Simulation summary

Formula & Space group & Method & Result \\
\hline
Lu2TeO6 & P312 & HSE06 & calculated direct band gap 4.60 eV; D_calc 8.04 g cm⁻³ \\
Ta4B7 & P-6m2 & PBE & volume per atom 9.8 A^3/atom \\